* MnNi7 (space group Fm-3m): r²SCAN heat of formation -0.1 eV atom⁻¹
* orthorhombic Rb₃CuSiTe₄ (space group P2₁2₁2₁, no. 19): r²SCAN heat of formation -0.8 eV atom⁻¹
* Mg3As2I12 (space group P-3): HSE heat of formation -0.7 eV atom⁻¹
* rhombohedral Nb₃As₂Te₂ (space group R3m, no. 160): optB86b-vdW heat of formation -0.6 eV atom⁻¹
* Cu2HgZn2Si2Te8 (space group P-4): HSE heat of formation -0.3 eV atom⁻¹
* monoclinic W₂MoO₇F₂ (space group C2/m, no. 12): GGA-PBEsol heat of formation -2.3 eV atom⁻¹
* orthorhombic W₇N (space group Amm2, no. 38): r²SCAN heat of formation 0.0 eV atom⁻¹
* rhombohedral hafnium oxysulfide (HfOS) (space group R-3m, no. 166): r2SCAN+rVV10 heat of formation -2.8 eV atom⁻¹